Computed values

| Crystal | Method | Remark | Result |
|---|---|---|---|
| R-3m Th3N4(0001) covered by I4/mcm Nb5Ge3(211) | r2SCAN+rVV10 | this method failed a lab check: work of separation | work of separation 2.13 J/m² |
| Pm-3m BaSnO3(110) covered by Pm-3m KMgF3(100), coincidence cell 2 | r2SCAN+rVV10 | - | work of separation 1.17 J/m²; shortest interatomic distance across the interface 1.90 Å; interface dipole -1.09 eV |
| Fm-3m TiC(100) covered by P4/mmm TiAlN2(001) [rock salt (100)] | r2SCAN+rVV10 | - | work of separation 2.07 J/m²; shortest interatomic distance across the interface 2.10 Å; contact potential difference Φ(TiAlN2) − Φ(TiC) -3.01 eV |
| P63/mmc MgMoN2(10-12) covered by I4/mcm CuAl2(101) | r2SCAN+rVV10 | this method failed a lab check: work of separation | work of separation 2.74 J/m² |
| film of Sr(111) on Mo2C(110) (ζ-Fe2N structure) | r2SCAN+rVV10 | - | work of separation 2.23 J/m²; Young's contact angle 0 °; interlayer distance at the interface 2.10 Å |
| Fd-3m La2Zr2O7(110) covered by P-4m2 Ga2AsP(112) [zincblende (110)] | r2SCAN+rVV10 | - | work of separation 0.845 J/m²; shortest interatomic distance across the interface 1.92 Å; interface dipole 1.62 eV |
| R-3c Al2O3(11-23) on Fm-3m LiCl(100) | r2SCAN+rVV10 | - | work of separation 1.19 J/m²; shortest interatomic distance across the interface 1.97 Å; interface dipole -0.478 eV |
| P6/mmm HfB2(10-11) covered by Fd-3m LuIr2(111) | r2SCAN+rVV10 | - | work of separation 4.26 J/m²; shortest interatomic distance across the interface 2.11 Å; contact potential difference Φ(LuIr2) − Φ(HfB2) 1.11 eV |
| P-43m Cu3VS4(110) on P2/c InNbO4(010), fit 2 | r2SCAN+rVV10 | - | work of separation 0.771 J/m²; shortest interatomic distance across the interface 1.92 Å; interface dipole 1.04 eV |
| Fd-3m Ge(111) covered by Pnma YF3(101) | r2SCAN+rVV10 | - | work of separation 0.610 J/m²; shortest interatomic distance across the interface 1.89 Å; interface dipole -0.687 eV |
| Pm-3m BaMoO3(110) on P21/c HfO2(10-1), fit 2 | r2SCAN+rVV10 | this method failed a lab check: work of separation | work of separation 1.86 J/m² |
| film of Sr(111) on Nb-terminated Nb2AlC(0001) (211 MAX structure) | r2SCAN+rVV10 | - | work of separation 2.09 J/m²; adhesion work (no more than twice the surface energy of the metal) 0.859 J/m²; Young's contact angle 0 °; interlayer distance at the interface 3.00 Å |
| P4/nmm PbClF(001) covered by Fm-3m Au(100) | r2SCAN+rVV10 | this method failed a lab check: work of separation | work of separation 0.496 J/m² |
| Pm-3m RbHgF3(100) on Fm-3m BaSe(100) | r2SCAN+rVV10 | - | work of separation 1.87 J/m²; shortest interatomic distance across the interface 2.49 Å; interface dipole 0.0825 eV |
| Fm-3m TiN(100) covered by Cmcm YSi(010), coincidence cell 2 | r2SCAN+rVV10 | - | work of separation 1.40 J/m²; shortest interatomic distance across the interface 2.34 Å; contact potential difference Φ(YSi) − Φ(TiN) -0.358 eV |
| P4/mmm K2PdCl4(100) covered by P-3m1 BaMg2Bi2(0001) | r2SCAN+rVV10 | - | work of separation 0.477 J/m²; shortest interatomic distance across the interface 2.42 Å; interface dipole 0.461 eV |
| I4/mmm Bi2O2Te(103) covered by P-3m1 Ta2C(01-11) | r2SCAN+rVV10 | this method failed a lab check: work of separation | work of separation 2.23 J/m² |
| Fm-3m SrTe(100) on F-43m CdTe(110), fit 2 | r2SCAN+rVV10 | - | work of separation 0.259 J/m²; shortest interatomic distance across the interface 3.06 Å; interface dipole -0.777 eV |
| P63/mmc LiO(0001) covered by P21/c MoO2(010) | r2SCAN+rVV10 | this method failed a lab check: work of separation | work of separation 0.701 J/m² |
| P212121 BaGeO3(001) covered by P63/m Si3N4(11-20) | r2SCAN+rVV10 | - | work of separation 2.00 J/m²; shortest interatomic distance across the interface 1.67 Å; interface dipole 2.51 eV |
| Fm-3m Cu(100) covered by Pnma PtGe(001) | r2SCAN+rVV10 | - | work of separation 2.54 J/m²; shortest interatomic distance across the interface 2.27 Å; contact potential difference Φ(PtGe) − Φ(Cu) 0.167 eV |
| Fm-3m Cu(111) covered by Pm-3m CuAu3(100), coincidence cell 4 | r2SCAN+rVV10 | - | work of separation 3.02 J/m²; shortest interatomic distance across the interface 2.39 Å; contact potential difference Φ(CuAu3) − Φ(Cu) -0.00988 eV |
| C2/c Al2Ge2O7(100) covered by R-3 MgTiO3(10-14) | r2SCAN+rVV10 | - | work of separation 1.29 J/m²; shortest interatomic distance across the interface 1.75 Å; interface dipole -1.82 eV |
| Fm-3m BaF2(111) covered by I41/amd Sn(110), coincidence cell 3 | r2SCAN+rVV10 | this method failed a lab check: work of separation | work of separation 0.265 J/m² |
| P6/mmm SrPd5(10-10) on Cmcm TaB(010) | r2SCAN+rVV10 | - | work of separation 5.45 J/m²; shortest interatomic distance across the interface 2.32 Å; contact potential difference Φ(SrPd5) − Φ(TaB) 0.881 eV |
| Pmmn CuTe(001) covered by C2/m CuAl(10-1) | r2SCAN+rVV10 | - | work of separation 0.847 J/m²; shortest interatomic distance across the interface 2.57 Å; contact potential difference Φ(CuAl) − Φ(CuTe) -0.278 eV |
| Fm-3m NaCl(110) on C2/m Ga2O3(100) | r2SCAN+rVV10 | - | work of separation 0.513 J/m²; shortest interatomic distance across the interface 2.48 Å; interface dipole -0.713 eV |
| TiN(001) on Ti2N(101) (anti-rutile structure) | r2SCAN+rVV10 | - | work of separation 2.78 J/m²; adhesion work (no more than twice the surface energy of the metal) 2.78 J/m²; Young's contact angle 56.1 °; interlayer distance at the interface 1.93 Å |
| P42/mnm MgF2(110) covered by F-43m ZrCoBi(110) | r2SCAN+rVV10 | - | work of separation 0.516 J/m²; shortest interatomic distance across the interface 2.28 Å; interface dipole -0.0722 eV |
| Fm-3m NdS(100) on R-3m NaYS2(10-14) | r2SCAN+rVV10 | this method failed a lab check: work of separation | work of separation 1.35 J/m² |
| P-3m1 Nd2O2S(0001) covered by Fm-3m AgBr(111) | r2SCAN+rVV10 | - | work of separation 0.701 J/m²; shortest interatomic distance across the interface 2.23 Å; interface dipole 1.22 eV |
| Im-3m W(110) covered by Fd-3m PrPt2(110) | r2SCAN+rVV10 | - | work of separation 4.09 J/m²; shortest interatomic distance across the interface 2.48 Å; contact potential difference Φ(PrPt2) − Φ(W) -1.49 eV |